Computed values

Calculations on the reaction Zr* + 4 F* + 3 Ga(NMe2)3(g) → ZrF(NMe2)3(g) + 3 GaF(NMe2)2(g) at the added Zr atom (originally bonded to 6 F) on β-ZrF4(100) with one ZrF4 adunit (periodic surface cell, 1.54 nm² in area) with rev-vdW-DF2//r²SCAN+rVV10 (remark: r2SCAN+rVV10 missed its lab check on which materials etch) yield an overall reaction energy per atom removed of 2.66 eV.

With ωB97M-V//r²SCAN+rVV10, we obtain for the reaction Zr* + 4 F* + 3 Ga(NMe2)3(g) → Zr vacancy + ZrF(NMe2)3(g) + 3 GaF(NMe2)2(g) at a top Zr atom (originally bonded to 6 F; already out on the surface, 6.4 Å from its lattice site) on F-terminated m-ZrO2(-111) (18.0 F nm⁻²) (rebuilt surface structure, A_cell = 1.33 nm²) (remark: r2SCAN+rVV10 missed its lab check on which materials etch; the last uptake includes an O atom's return to its site; the surface has many rebuilt forms, and lower ones may exist; the surface is metastable, as it has a lower form) an overall reaction energy per atom removed of 4.02 eV.